Calculated properties

intermetallic OsAl [Pm-3m], Zr replacing Os
functional: r²SCAN
remark: not checked against measurements
solution energy (against bulk Zr and bulk Os): 0.22 eV

Ti3SiC2 [P63/mmc], Cr migration by the vacancy mechanism, on Si's site, paired with a vacancy of Si
functional: r²SCAN
Bader charge of Cr (at the transition state): -0.24 e
magnetic moment of Cr (at the transition state): 3.18 μB
relaxation volume (at the transition state): 3.9 Å³
shortest Cr-Ti distance (at the transition state): 2.45 Å
shortest Cr-Si distance (at the transition state): 2.50 Å

ruthenium (0001) bearing a complete H adlayer in the fcc positions, surface Ru atom (bonded to 2 H and 9 Ru, and to C of the adsorbate; 0.1 Å above the adsorbate-free surface's top heavy atom; one of 3 alike) beside intact adsorbed CF, coverage 0.99 per nm²
functional: r²SCAN on r²SCAN+rVV10 geometries
remark: at best metastable, as a reacted form is lower; a bond of the surface opens
Bader charge of Ru (ground state): 0.23 e
Bader charge of Ru (with the core hole, counting its charge): -0.11 e
range of the initial-state Ru 3d5/2 shifts over the like atoms (highest less lowest): 0.06 eV

zinc-blende SiC, P replacing Si next to B replacing C, 3C polytype, charge +1, spin 1/2, about Cs symmetry, nucleus: C with 4 Si at 1.88 to 1.89 Å, 3.08 Å from the atom with the most spin, mean of 2 alike
functional: HSE06
remark: probably depends on the cell's size
principal ¹³C hyperfine value (smallest in size): -0.02 MHz
principal ¹³C hyperfine value (middle in size): -0.43 MHz
principal ¹³C hyperfine value (largest in size): 7.13 MHz
core-polarization part of the isotropic ¹³C hyperfine coupling: -2.72 MHz

reaction MoCp2Cl2* + BH2* → MoCp2Cl* + BH2Cl* on Mo(110)
functional: harmonic transition-state theory on optB88-vdW//rev-vdW-DF2
remark: the same calculation in rev-vdW-DF2 missed its lab check on barriers; an adsorbate's ring lies on the surface, and has nearly left its metal; further bonds break past the saddle
log10 of the backward rate constant in s⁻¹ (300 °C, per site at unit coverages): -14.9

Zn_Ni in a-Ni55W45, mean over sites
functional: r²SCAN
remark: this method missed its lab check; a learned potential made the glass; some hops end in hardly any well; only 1 site gave a value; sites were chosen for an easy hop of the host's atom
activation energy of the vacancy hop relative to Ni's own (barrier difference less binding): 0.12 eV

amorphous indium gallium zinc oxide with an atomic ratio of In:Ga:Zn = 4:1:1, O atom (bonded to 4 In; 3.87 Å from the defect) at an O vacancy (charge 0; the missing O was bonded to 4 In; nearest metals In at 1.6 Å, In at 1.9 Å, In at 2.0 Å, In at 2.7 Å and In at 3.6 Å)
functional: r²SCAN
remark: not checked against measurements; a learned potential made the glass; with the core hole its sign may differ
initial-state O 1s binding-energy shift (relative to its element's mean in the defect-free film): 0.10 eV
initial-state O 1s binding-energy shift (relative to the same atom without the defect): 0.00 eV

aqueous [CoBr2(H2O)4] complex, octahedral, quartet
functional: B3LYP-D4/C-PCM with 12 explicit outer waters
mean bond length from Co to Br: 2.720 Å
mean bond length from Co to water: 2.123 Å
number of hydrogen bonds donated to the outer waters: 8
number of hydrogen bonds accepted from the outer waters: 8

clean (100) surface of CaO, reaction Ca* + NbF5(g) → [1 Nb in Ca's place, with 3 F adsorbed]* + CaF2(g) at a top Ca atom (originally bonded to 5 O), 1.37 nm² cell
functional: RPBE//r²SCAN+rVV10
remark: not checked against measurements
reaction energy of the conversion: -1.59 eV

added Ni atom in a-Y2O3, mean over cells' lowest sites
functional: r²SCAN+rVV10 on r²SCAN geometries
remark: not checked against measurements; a learned potential made the glass
transition level above valence band (+3/+2): 0.40 eV
transition level above valence band (+2/+1): 1.75 eV
transition level above valence band (+1/0): 2.58 eV

β-Si3N4(10-10) with NH2 and NH coverages of 4.5 and 4.5 nm⁻², etch step (*N)SiF3 + H2O(g) → *NH + SiF3(OH)(g) (H2O breaking the last Si-N back bond; once the site has reacted with 2 HF; the site also has a dative bond to *NH2), 1.32 nm² cell
functional: r²SCAN+rVV10
remark: charges from the smooth valence density
Bader charge of the reacting Si atom at the transition state: 3.25 e
Bader charge of the reacting O atom at the transition state: -1.43 e
Bader charge of the reacting H atom at the transition state: 0.63 e

uncovered GaN(10-10), band of the antisymmetric C-H stretch of CH3 bonded to Si (the highest in wavenumber of 3 such; 2 modes per cell) at the reacting site after the step SiMe3(NMe2) → SiMe3* + NMe2*, 1.0 nm² cell
functional: r²SCAN+rVV10
remark: not checked against measurements; the product may have lower forms
infrared intensity (per cell, field normal to the surface): 0.0 km/mol